First-principles data

Crystal  Space group  Case  Method  Remark  Result
C$_{20}$H$_{20}$F$_6$O$_4$PS$_{12}$  P$\bar{1}$  P = 0.5 GPa  rVV10  -  density of states within about 0.4 eV of the Fermi energy 0.066 states/eV per atom
BeHg$_4$Te$_5$  I$\bar{4}$  (001)-plane biaxial strain: +2.4%, cell clamped out of plane  HSE06  -  theoretical energy band gap 0.44 eV
CrNiF$_6$  R$\bar{3}$  biaxial ε$_∥$ = -1%, (0001) plane  r2SCAN  -  cell volume per atom 11.2 Å^3/atom
C$_7$H$_6$IN$_3$O$_4$S$_2$  P1  -  LDA  -  theoretical smallest direct gap 3.159 eV
La$_2$FeScSe$_6$  Fm$\bar{3}$m  P = 1 GPa  r2SCAN  -  density of states within about 0.2 eV of the Fermi energy 0.545 states/eV per atom; spin polarization near E$_F$ -89.32 %; maximum spin magnetic moment on a single atom 0.974 μ_B
Ga$_2$Al$_4$P$_5$As  Cm  biaxial ε$_∥$ = +2%, (001) plane  r2SCAN  -  distance from Ga to its farthest first-shell neighbor 2.447 Å; ε$_{zz}$ (z normal to the (001) plane) -1.487 %
Cu2CdGeSe2Te2  Fmm2  -2.4% uniaxial strain along [100]  HSE06  doubtful  theoretical energy band gap 0.58 eV
TiV$_2$C$_2$  R$\bar{3}$m  -  BEEF-vdW  -  cell volume per atom 10.7 Å^3/atom
ordered CdSe$_{0.625}$S$_{0.125}$Te$_{0.25}$  F222  -  PBEsol  -  cell volume per atom 23.1 Å^3/atom
CoIrAg$_{14}$  Cmmm  -  PBEsol  -  D$_{calc}$ 11.34 g/cm3; average distance from each atom to its closest neighbor 2.797 Å; unit cell dimension a 5.730 Å; length of lattice vector b 15.71 Å; lattice constant c 5.731 Å; average of the 12 shortest interatomic distances from the Ir site 2.817 Å
YCo$_2$Si$_2$  I4/mmm  -  r2SCAN+rVV10  -  density of states within about 0.2 eV of the Fermi energy 0.467 states/eV per atom
Ga$_3$N$_2$P  R32  -  r2SCAN  -  directional harmonic mean hole mass ⟨1/m$_h$*⟩⁻¹ 2.059 m0
Mg$_2$Sc$_6$O  Fm$\bar{3}$m  -  PBEsol  -  cell volume per atom 20.3 Å^3/atom
ZnNi3S4  P-43m  -  WC  -  ΔE$_f$ -0.30 eV atom⁻¹
Ta2Co3NiSi4  P-4m2  -  vdW-DF-cx  -  theoretical energy band gap 0.00 eV
KAgO$_2$  Pmmm  -  GW (G0W0@r2SCAN)  -  theoretical smallest direct gap 3.146 eV
Ir4MgZnAl2  I4/mmm  -  PET-MAD-S 1.6 (machine-learned potential)  -  ΔE$_f$ -0.69 eV atom⁻¹
YSc$_2$In$_2$N$_5$  R3m  -  r2SCAN  -  unit cell dimension a 3.310 Å; lattice constant c 39.74 Å; D$_{calc}$ 6.320 g/cm3; average distance from each atom to its closest neighbor 2.305 Å
Si3Ge5  R3m  -  MACE-MPA-0 (machine-learned potential)  -  cell volume per atom 22.2 Å^3/atom
HfTi3O8  Cm  +1% biaxial strain in the (001) plane  r2SCAN  -  distance from O to its farthest first-shell neighbor 2.119 Å; ε$_{zz}$ (z normal to the (001) plane) -0.934 %
TiNbMo$_5$  Fmm2  -  MACE-MPA-0 (machine-learned potential)  -  G$_H$ 80.24 GPa; modulus of elasticity (Hill average) 216.7 GPa; ν$_{VRH}$ 0.351; longitudinal sound velocity v$_l$ (polycrystalline) 6.191 km/s; aggregate shear-wave velocity V$_S$ 2.970 km/s; Debye temperature from elastic constants 393.1 K
Pb$_2$ScBiO$_6$  R$\bar{3}$  uniaxial strain ∥ [0001]: +1.5%, transverse dimensions constant  PBEsol  -  strain energy per atom 1.169 meV per atom; uniaxial stress σ (positive in tension) 2.056 GPa
Cu$_2$CdGeTe$_4$  I$\bar{4}$  -  vdW-DF2  -  ΔE$_f$ -0.20 eV atom⁻¹
Ca$_2$Ti$_2$SnO$_8$  C2/m  -  r2SCAN  -  theoretical smallest direct gap 3.590 eV
inverse Heusler Ti2FeGa  F-43m  -  PBEsol  -  ΔE$_f$ -0.27 eV atom⁻¹
ordered Cs$_{0.5}$Rb$_{0.5}$H  P4/mmm  biaxial ε$_∥$ = -2.4%, (110) plane  AM05  -  cell volume per atom 24.4 Å^3/atom
infinite-layer GdNiO$_2$  -  P = 8 GPa  PBEsol  -  unit cell dimension a 3.776 Å; lattice constant c 3.093 Å; D$_{calc}$ 9.334 g/cm3; average distance from each atom to its closest neighbor 2.026 Å; minimum distance from Ni to its nearest neighbors 1.888 Å; distance from Ni to its farthest first-shell neighbor 1.888 Å
HfNbAg  I4mm  -  PBEsol  -  elastic constant C$_{13}$ 110.2 GPa; elastic constant C$_{33}$ 211.8 GPa; elastic constant C$_{44}$ 51.29 GPa; ν$_{VRH}$ 0.401; longitudinal sound velocity v$_l$ (polycrystalline) 3.914 km/s; aggregate shear-wave velocity V$_S$ 1.592 km/s
Hf$_2$ZrGeO$_8$  C2/m  -  r2SCAN  -  ΔE$_f$ -3.30 eV atom⁻¹
MnZn  P4/mmm  -  PBEsol  -  magnetic moment 1.39 Bohr magnetons per atom
Ag$_2$HgSiS$_3$Te  Cm  biaxial ε$_∥$ = -1%, (010) plane  HSE06  -  distance from Si to its farthest first-shell neighbor 2.131 Å; ε$_{zz}$ (z normal to the (010) plane) 1.159 %
MgZn$_5$O$_6$  C222  biaxial ε$_∥$ = +1.6%, (010) plane  r2SCAN  -  cell volume per atom 11.9 Å^3/atom